According to r2SCAN, Sc3SbTe3 (P21/m) has a mass density of 5.17 g/cc, an energy relative to the most stable decomposition products of 26 meV per atom and a cohesive energy of 4.39 eV/atom.

At the r2SCAN+rVV10 level, orthorhombic Cs2Mn3Se4 (Ibam) shows a mass density of 4.77 g/cc, an energy relative to the most stable decomposition products of -88 meV per atom and a cohesive energy of 3.76 eV/atom.

At the r2SCAN level, ScPtSi2 (Pnma) shows a mass density of 7.25 g/cc, an energy relative to the most stable decomposition products of 50 meV per atom, a cohesive energy of 5.66 eV/atom and a density of states at the Fermi level of 0.37 per eV per atom.

At the r2SCAN+rVV10 level, tetragonal NbVO4 (I4_1) shows a mass density of 5.24 g/cc and a cohesive energy of 6.70 eV/atom.

According to r2SCAN, NiAsS (P213) (no spin) has a mass density of 6.02 g/cc, a cohesive energy of 3.87 eV/atom and a density of states at the Fermi level of 0.544 per eV per atom. In the lab, NiAsS (gersdorffite, P213) shows a density of 5.98 g/cm³.

At the r2SCAN+rVV10 level, 2H-CsNiF3 shows a mass density of 4.89 g/cc, an energy relative to the most stable decomposition products of 15 meV per atom and a cohesive energy of 4.29 eV/atom.

At the r2SCAN level, cubic K2NaPuF6 (Fm-3m) shows a mass density of 4.27 g/cc, an energy relative to the most stable decomposition products of 93 meV per atom and a cohesive energy of 4.49 eV/atom.

At the PBE level, cubic SrRh4P12 (Im-3) shows a mass density of 5.37 g/cc, a cohesive energy of 4.55 eV/atom and a density of states at the Fermi level of 0.44 per eV per atom.